Calculated properties

| crystal | functional | remark | highest Γ-point phonon frequency [cm^-1] |
|---|---|---|---|
| O3-NaCrO$_{2}$ | DFT-PBEsol | not the ground state; without LO-TO splitting | 550 |